formula, space group, method, remark, enthalpy of formation [eV per atom]
RbIBr6, "R-3m, No. 166", LDA, doubtful: it includes the strain energy of another functional's geometry, -0.82
ordered Ba2Al0.5In0.5SnAs, "Pm, No. 6", r2SCAN, doubtful: it includes the strain energy of another functional's geometry, -0.89
Y8C2BiPb3, Amm2, HSE06, doubtful: it includes the strain energy of another functional's geometry, -0.80
PbHgSe2, "P-4m2, No. 115", r2SCAN, -, -0.31
Fe2Ge4SeTe5, C2/m, PBEsol, -, 0.03
Rh2FeGe, "Fm-3m, No. 225", r2SCAN, -, -0.34
ordered Mg0.25Zn0.75S, "P-43m, No. 215", r2SCAN, -, -1.15
HfPt2SSe5, P3m1, LDA, doubtful: it includes the strain energy of another functional's geometry, -0.71